Computed values

Ti9O17 (Cmcm, No. 63) | r2SCAN meta-GGA (remark: the magnetic order is undecided) | magnetization M 0.00 μ_B/atom
Ta2VN3 (P-62m, No. 189) | r2SCAN meta-GGA | magnetization M 0.00 μ_B/atom
Ca3AlP3 (Pnma, No. 62) | r2SCAN meta-GGA | magnetization M 0.00 μ_B/atom
Y2ThIr9 (R-3m, No. 166) | r2SCAN meta-GGA | magnetization M 0.00 μ_B/atom
MgHf2ZrC2N2 (I4/mmm) | r2SCAN meta-GGA | magnetization M 0.00 μ_B/atom
MgGa2O4 (Imma, No. 74) | HSE06 hybrid DFT | magnetization M 0.00 μ_B/atom
In7Zr10N15 (P-3m1) | DFT (PBEsol) | magnetization M 0.00 μ_B/atom
FeIn2GaO6 (R3, No. 146) | r2SCANh | magnetization M 0.00 μ_B/atom
BiCu2SbS4 (P2_1/m, No. 11) | r2SCAN+D4 | magnetization M 0.00 μ_B/atom
KAg3Se2 (Fd-3m, No. 227) | r2SCAN meta-GGA | magnetization M 0.00 μ_B/atom
Ba3CaS4 (Cmmm) | r2SCAN+rVV10 | magnetization M 0.00 μ_B/atom
Co5AlB4 (Pmmm, No. 47) | r2SCAN meta-GGA (remark: the magnetic order is undecided) | magnetization M 0.00 μ_B/atom
HfGe (P2_13, No. 198) | r2SCAN meta-GGA | magnetization M 0.00 μ_B/atom
CaSn2As2 (R-3m, No. 166) | r2SCAN meta-GGA | magnetization M 0.00 μ_B/atom
Al3UMo4O20 (P-1, No. 2) | r2SCAN+U (remark: the magnetic order is undecided) | magnetization M 0.00 μ_B/atom
lithium niobate-type MgGeO3 | r2SCAN meta-GGA | magnetization M 0.00 μ_B/atom
Ti36SnSi17N18 (P-6m2, No. 187) | DFT (PBEsol) | magnetization M 0.00 μ_B/atom
Cs2Ca6Au2PbSb3 (P4mm) | r2SCAN+rVV10 (remark: the magnetic order is undecided) | magnetization M 0.06 μ_B/atom
Ga2O3 (C2/c) | HSE06 hybrid DFT | magnetization M 0.00 μ_B/atom
CsAg5Se3 (P4_2/mnm, No. 136) | HSE06 hybrid DFT | magnetization M 0.00 μ_B/atom
SO3 (R-3c) | r2SCAN+rVV10 | magnetization M 0.00 μ_B/atom
ordered Cs0.5Na0.5Sn0.25Si2.75As2.5P0.5 (Pm, No. 6) | r2SCANh | magnetization M 0.00 μ_B/atom
In8AlAs9 (I-4m2, No. 119) | r2SCAN+rVV10 | magnetization M 0.00 μ_B/atom
KZn7Pd7NbF48 (P1, No. 1) | DFT (PBEsol) | magnetization M 0.00 μ_B/atom
Lu2ZnSe4 (Pnma, No. 62) | r2SCAN meta-GGA | magnetization M 0.00 μ_B/atom
Sb2TeSe2 (R-3m, No. 166) | r2SCAN+rVV10 | magnetization M 0.00 μ_B/atom
Co2Pt9 (C2/m, No. 12) | r2SCAN meta-GGA | magnetization M 0.67 μ_B/atom
Fe3Co2Ge3 (Cmcm) | r2SCAN meta-GGA | magnetization M 0.00 μ_B/atom
Ni7FeO8 (Fm-3m, No. 225) | r2SCANh | magnetization M 0.12 μ_B/atom
CuOsO4 (Cmmm, No. 65) | HSE06 hybrid DFT | magnetization M 0.00 μ_B/atom
ordered Cs0.5Rb0.5Hf2Zr2N5 (P2/m, No. 10) | r2SCAN+rVV10 | magnetization M 0.00 μ_B/atom
Ir4Cu2Ga9 (P-4c2, No. 116) | r2SCAN meta-GGA | magnetization M 0.00 μ_B/atom